Q: What does HSE06 on r2SCAN geometries give for an O atom (bonded to 4 In at 2.16 to 2.41 Å) in amorphous InGaZnO4 with a low mass density of 5.53 g cm⁻³ (defect-free, quenched sample 2) (remark: such values missed their lab check; a learned potential made the glass)?
A: The ¹⁷O quadrupolar coupling constant C_Q is -1.86 MHz.

Task: estimate the HSE06 on r2SCAN geometries result for an O atom (bonded to 2 In and 1 Zn at 1.95 to 2.06 Å) in amorphous In-Ga-Zn-O (In:Ga:Zn = 3:1:2) (defect-free, quenched sample 7) (remark: such values missed their lab check; a learned potential made the glass).
Answer: ¹⁷O quadrupolar coupling constant C_Q 5.14 MHz

Task: estimate the DFT-r2SCAN result for an O atom (bonded to 2 In and 2 Zn; 3.09 Å from the defect) at interstitial H (charge -1; as H on metal; nearest metals Zn at 1.7 Å, Zn at 1.8 Å, In at 2.7 Å, Zn at 2.7 Å and Zn at 2.9 Å) in amorphous In-Zn oxide (In:Zn = 1:3) (remark: such values missed their lab check; a learned potential made the glass; usually not the lowest form at this charge).
Answer: ¹⁷O quadrupolar coupling constant C_Q -1.25 MHz and η_Q 0.89

Task: estimate the DFT-r2SCAN result for an O atom (bonded to 2 In and 1 Ga; 3.18 Å from the defect) at interstitial H (charge -1; as H on metal; nearest metals Ga at 1.6 Å, Ga at 2.9 Å, Ga at 3.1 Å, In at 3.2 Å and In at 3.2 Å) in amorphous In-Ga-Zn oxide (In:Ga:Zn = 1:4:1) (remark: such values missed their lab check; a learned potential made the glass; usually not the lowest form at this charge; includes a lasting rearrangement of the glass).
Answer: ¹⁷O quadrupolar coupling constant C_Q 4.34 MHz and η_Q 0.56